{"formula": "volume diffusion of titanium in iridium", "xc": "GGA-PBEsol", "remark": "the same calculation in r2SCAN missed its lab check", "Em(Ti_Ir–V_Ir) [eV]": 2.97}